Simulation summary

Formula	System	Functional	Remark	Result
bare monoclinic ZrO2(001)	ordered monolayer of the amine C18H39N (R-NH2 → RNH2*, R = octadecyl)	BEEF-vdW on rev-vdW-DF2 geometries	not checked against measurements; the surface may rebuild to a lower form; a small difference, which magnifies errors; at one density or more, includes a rearrangement of the surface	ΔE per added molecule (2.48 → 3.73 molecules/nm², ΔE < 0 favorable) -2.3 eV
uncoated rutile-phase SnO2(110)	ordered monolayer of the carboxylic acid C12H22O2 (R-COOH → RCOO* + H*, R = undec-10-enyl, H* on a surface anion)	BEEF-vdW on rev-vdW-DF2 geometries	not checked against measurements; sensitive to the slab's thickness; a small difference, which magnifies errors; at one density or more, not every molecule is bonded to the surface; at one density or more, protons moved, so the layer isn't quite the equation's product	ΔE per added molecule (3.11 → 4.66 molecules/nm², ΔE < 0 favorable) -0.9 eV
uncoated rutile-phase TiO2(110)	ordered monolayer of the phosphonic acid C4H11O3P (R-PO(OH)2 → RPO3H* + H*, R = butyl, H* on a surface anion)	rev-vdW-DF2	not checked against measurements; sensitive to the slab's thickness; a small difference, which magnifies errors; at one density or more, not every molecule is bonded to the surface; at one density or more, protons moved, so the layer isn't quite the equation's product	ΔE per added molecule (3.49 → 5.23 molecules/nm², ΔE < 0 favorable) -1.2 eV
bare Ru(0001)	ordered monolayer of the phosphonic acid C6H2F5O3P (R-PO(OH)2 → RPO3H* + ½ H2, R = pentafluorophenyl)	r2SCAN+rVV10 on rev-vdW-DF2 geometries	not checked against measurements; a small difference, which magnifies errors	ΔE per added molecule (2.65 → 3.17 molecules/nm², ΔE < 0 favorable) -3.9 eV; ΔE per added molecule (3.17 → 3.97 molecules/nm², ΔE < 0 favorable) -3.1 eV
(111) face of bare aluminum	ordered monolayer of the phosphonic acid C6H7O3P (R-PO(OH)2 → RPO3H* + ½ H2, R = phenyl)	optB88-vdW on rev-vdW-DF2 geometries	not checked against measurements; a thicker slab binds a little more weakly; a small difference, which magnifies errors	ΔE per added molecule (3.63 → 4.15 molecules/nm², ΔE < 0 favorable) -2.9 eV; ΔE per added molecule (4.15 → 4.84 molecules/nm², ΔE < 0 favorable) -3.0 eV
uncoated rutile-phase GeO2(110)	ordered monolayer of the amine C10H6F17N (R-NH2 → RNH2*, R = 1H,1H,2H,2H-perfluorodecyl)	rev-vdW-DF2	not checked against measurements; sensitive to the slab's thickness; a small difference, which magnifies errors	ΔE per added molecule (2.24 → 2.80 molecules/nm², ΔE < 0 favorable) -2.4 eV; ΔE per added molecule (2.80 → 3.74 molecules/nm², ΔE < 0 favorable) -1.1 eV
bare tetragonal SrTiO3(001), TiO2-ended	ordered monolayer of the sulfonic acid C8H18O3S (R-SO3H → RSO3* + H*, R = octyl, H* on a surface anion)	BEEF-vdW on rev-vdW-DF2 geometries	not checked against measurements; a small difference, which magnifies errors	ΔE per added molecule (2.20 → 3.30 molecules/nm², ΔE < 0 favorable) -3.0 eV; ΔE per added molecule (3.30 → 4.95 molecules/nm², ΔE < 0 favorable) -0.5 eV
clean MgO(100) surface	ordered monolayer of the thiol C18H38S (R-SH → RS* + H*, R = octadecyl, H* on a surface anion)	rev-vdW-DF2	not checked against measurements; a small difference, which magnifies errors; at one density or more, protons moved, so the layer isn't quite the equation's product	ΔE per added molecule (3.25 → 3.79 molecules/nm², ΔE < 0 favorable) -1.7 eV; ΔE per added molecule (3.79 → 4.55 molecules/nm², ΔE < 0 favorable) -2.4 eV
(110) face of bare tantalum	ordered monolayer of the phosphonic acid C6H7O3P (R-PO(OH)2 → RPO3H* + ½ H2, R = phenyl)	optB88-vdW on rev-vdW-DF2 geometries	not checked against measurements; a small difference, which magnifies errors; at one density or more, a ring has leant over, and binds through its carbons; at one density or more, a proton has passed between the heads, so the equation gives their average form	ΔE per added molecule (3.72 → 4.35 molecules/nm², ΔE < 0 favorable) -1.0 eV
clean RuAl(110) surface	ordered monolayer of the phosphonic acid C6H2F5O3P (R-PO(OH)2 → RPO3H* + ½ H2, R = pentafluorophenyl)	optB88-vdW on rev-vdW-DF2 geometries	not checked against measurements; r2SCAN+rVV10's magnetism here may be an artefact; a small difference, which magnifies errors	ΔE per added molecule (2.66 → 3.19 molecules/nm², ΔE < 0 favorable) -3.9 eV; ΔE per added molecule (3.19 → 3.99 molecules/nm², ΔE < 0 favorable) -3.0 eV
clean ZrN(100) surface	ordered monolayer of the thiol C18H38S (R-SH → RS* + ½ H2, R = octadecyl)	rev-vdW-DF2	not checked against measurements; a small difference, which magnifies errors	ΔE per added molecule (3.18 → 3.82 molecules/nm², ΔE < 0 favorable) -3.8 eV; ΔE per added molecule (3.82 → 4.77 molecules/nm², ΔE < 0 favorable) -2.8 eV
(111) face of bare nickel	ordered monolayer of the sulfonic acid C12H26O3S (R-SO3H → RSO3* + ½ H2, R = dodecyl)	optB88-vdW on rev-vdW-DF2 geometries	not checked against measurements; a small difference, which magnifies errors	ΔE per added molecule (3.21 → 3.85 molecules/nm², ΔE < 0 favorable) -2.2 eV; ΔE per added molecule (3.85 → 4.81 molecules/nm², ΔE < 0 favorable) -3.0 eV